{"formula": "M'-yttrium tantalate", "case": "N substituting for O (3-fold site), with 12.5% nitrogen", "xc": "AM05", "net spin moment of the cell [μB]": 1, "largest spin moment on one atom [μB]": 0.544}
{"formula": "Nb₃CN₂", "sg": "Immm", "xc": "PBE", "lattice constant a [Å]": 3.132, "lattice constant b [Å]": 4.423, "lattice constant c [Å]": 9.525, "density [g/cm³]": 8.023, "mean distance to the nearest neighbour [Å]": 2.187, "shortest distance between two atoms [Å]": 2.159}